At the N12 level, ordered Sn0.2Ge0.4Si0.4 [#12] (remark: doubtful: it includes the strain energy of another functional's geometry) shows a formation energy per atom of 0.09 eV atom⁻¹.
At the DFT-LDA level, TiSi3C4 [#156] (remark: doubtful: it includes the strain energy of another functional's geometry) shows a formation energy per atom of -0.20 eV atom⁻¹.
At the SevenNet-0 (machine-learned potential) level, SrGaTaO5 [#15] shows a formation energy per atom of -2.74 eV atom⁻¹.
At the r2SCAN+SOC level, Mg4RhAu2Ag [#166] (remark: doubtful: it includes the strain energy of another functional's geometry) shows a formation energy per atom of -0.50 eV atom⁻¹.
At the MACE-MPA-0 (machine-learned potential) level, Sr2MgS2I2 [#139] shows a formation energy per atom of -1.75 eV atom⁻¹.
At the HSE level, hR24-tungsten triboride (remark: doubtful: it includes the strain energy of another functional's geometry) shows a formation energy per atom of -0.31 eV atom⁻¹.
At the r²SCAN level, Sr4Hf3TiO11 [#6] shows a formation energy per atom of -3.42 eV atom⁻¹.
According to HSE, MgAg2GeO4 [#82] (remark: doubtful: it includes the strain energy of another functional's geometry) has a formation energy per atom of -1.38 eV atom⁻¹.
At the HSE level, LaPdSn [P-62m] (remark: doubtful: it includes the strain energy of another functional's geometry) shows a formation energy per atom of -1.10 eV atom⁻¹.
At the GGA-PBEsol level, rutile TiO2 [P42/mnm] shows a formation energy per atom of -3.14 eV atom⁻¹. When it is measured, the formation enthalpy is -945 kJ/mol (rutile, 298.15 K).
At the HSE level, Zn7Al [#139] (remark: doubtful: it includes the strain energy of another functional's geometry) shows a formation energy per atom of 0.05 eV atom⁻¹.
According to MACE-MPA-0 (machine-learned potential), thallium gallium diselenide [#140] has a formation energy per atom of -0.58 eV atom⁻¹.
According to HSE06+D3(BJ), Zr3S2Se3Te [Cm] (remark: doubtful: it includes the strain energy of another functional's geometry) has a formation energy per atom of -1.53 eV atom⁻¹.
At the GGA-PBEsol level, ordered In0.5Ga0.5P [#8] shows a formation energy per atom of -0.29 eV atom⁻¹.
At the MACE-MPA-0+D3(BJ) (machine-learned potential) level, Na2Li2ZrS2O2 [#12] shows a formation energy per atom of -1.94 eV atom⁻¹.
At the r²SCAN level, Rb2SiH5F [#107] shows a formation energy per atom of -0.79 eV atom⁻¹.